crystal & space group & case & method & remark & result \\
\hline
ZrSi2 (zirconium disilicide) & Cmcm, No. 63 & freestanding 0.93-nm-diameter nanowire oriented along the [001] direction, 15 atoms per unit cell, composition Zr5Si10, T = 300 K, transport along the wire axis & PBEsol on rescaled r2SCAN geometries & not checked against measurements; partly reconstructed from the ideal cut; very sensitive to the Fermi level & Sharvin conductance at a Fermi-level offset of -0.2 eV 3.35 G₀; Sharvin conductance at a Fermi-level offset of -0.1 eV 3.48 G₀; Sharvin conductance at a Fermi-level offset of +0.1 eV 3.81 G₀; Sharvin conductance at a Fermi-level offset of +0.2 eV 5.51 G₀ \\
bare Co(0001) & - & ordered monolayer of the amine C10H6F17N (R-NH2 → RNH2*, R = 1H,1H,2H,2H-perfluorodecyl), 3.17 molecules per nm², 1 per cell & r2SCAN+rVV10 on rev-vdW-DF2 geometries & this kind of calculation missed its lab check; such changes were mostly too negative & ΔΦ -1.38 eV \\
a-In-Zn-O (cation ratio In:Zn = 1:5) & - & O atom (bonded to 1 In and 3 Zn; 3.00 Å from the defect) at interstitial H (charge +1; as a hydroxyl; nearest metals Zn at 2.2 Å, Zn at 2.3 Å, Zn at 2.4 Å, Zn at 2.5 Å and Zn at 2.6 Å) & DFT-r2SCAN & such values missed their lab check; a learned potential made the glass & ¹⁷O QCC (C_Q) -3.56 MHz; ηQ 0.30 \\
amorphous multicomponent oxide with In, Ga and Zn cations in a mole ratio of 3:2:1 & - & Ga atom (bonded to 6 O; to 5 O without the defect; 3.58 Å from the defect) at an O vacancy with one H 6.8 Å away (charge +1; as H on metal; the missing O was bonded to 2 In, 1 Ga and 1 Zn; the metals nearest to the vacant site are Zn at 1.9 Å, In at 1.9 Å, Ga at 2.3 Å, In at 2.5 Å and In at 3.4 Å) & LAK on r2SCAN geometries & such values missed their lab check; a learned potential made the glass; includes a lasting rearrangement of the glass & C_Q(⁷¹Ga) -10.9 MHz \\